LiFeI₄ (lithium iron iodide) [I4̄] / DFT-r2SCAN (remark: not the ground state; without LO-TO splitting) / highest-frequency Γ mode without LO–TO splitting: 271 cm^-1
Sn₂Si₂CGe₃ [Amm2] / DFT-HSE06 / lowest zone-center optical phonon frequency (negative if imaginary): 49.35 cm^-1
ScPdSi (scandium palladium silicide) [P6₃/mmc], using the LaPdSi cell parameters / DFT-r2SCAN / electronic density of states near the Fermi level (within about 0.2 eV): 0.804 states/eV per atom / direction-averaged Drude plasma frequency: 4.595 eV / in-plane Drude plasma frequency: 5.345 eV / Drude plasma frequency for light polarized along c: 2.491 eV / mean ρ0 × λ over crystal directions: 13.72 10⁻¹⁶ Ω m² / in-plane ρ0 × λ (⊥ c): 10.95 10⁻¹⁶ Ω m²
HfNb₂TiC₄ (hafnium niobium titanium carbide) [P2/m] / TM / electronic density of states near the Fermi level (within about 0.2 eV): 0.312 states/eV per atom
AgPt intermetallic [P4/mmm], superlattice, 3/3 stacking / HSEsol+SOC / cell volume per atom: 15.7 Å³/atom
A15 Mo3Ge [Pm-3n] / PET-OMAD-S (machine-learned potential) / ΔEf: -0.21 eV per atom [experimental value: formation enthalpy = -21 kJ/mol]
KAg₂CuO₂ (potassium silver copper oxide) [I4/mmm] / LAK (remark: doubtful: it includes the strain energy of another functional's geometry) / ΔEf: -0.64 eV per atom
TlNaAg₂Se₂ (thallium sodium silver selenide) [P3̄m1] / WC / ΔEf: -0.40 eV per atom